First-principles data

Crystal; Space group; System; Theory; Remark; Result
Al3Sc; Pm-3m; Mn on Al's site; PBEsol + defect scattering theory; "not checked against measurements; the functionals differ widely"; Δρ0/c in the dilute limit 19.4 μΩ cm per at.%
Ru2Si; Pnma; Si on Ru's site, the 4c Ru site whose nearest neighbor is Si at 2.45 Å; PBEsol + defect scattering theory; not checked against measurements; Δρ0,avg/c in the dilute limit 50.5 μΩ cm per at.%
CuAl; C2/m, #12; substitutional Ru on the Al site (Ru_Al), the 4i Al position whose shortest interatomic distance is 2.50 Å, to Cu, lattice parameter β = 125°; LAK + defect scattering theory; not checked against measurements; Δρ0,avg/c in the dilute limit 31.8 μΩ cm per at.%
PtSi; Pnma; Al on Pt's site; LAK + defect scattering theory; "not checked against measurements; the crystal distorts easily, so it may depend on the cell"; Δρ0,avg/c in the dilute limit 34.7 μΩ cm per at.%